DFT results

Al-site Zn at the [1-10] symmetric tilt Σ3 (111) grain boundary in CsCl-type IrAl, substitutional at the most compressed Al site, one solute per 0.62 nm²
functional: DFT-r2SCAN
remark: not checked against measurements
solute binding energy relative to a substitutional site in bulk IrAl, negative if bound: 0.46 eV

Ir on the Al site at the coincidence interface between IrAl(110) and O-terminated α-quartz SiO2(0001), antisite on the most compressed Al site, 1 antisite per 1.27 nm², 10:6 surface-cell match, 0° rotation, SiO2 strained 1.4% and -0.6%
functional: DFT-r2SCAN
remark: not checked against measurements; an idealized interface, with no sites tried inside the SiO2; the partner has distorted; the host has moments that may be an artifact
solute binding energy relative to a substitutional site in bulk IrAl, negative if bound: 1.18 eV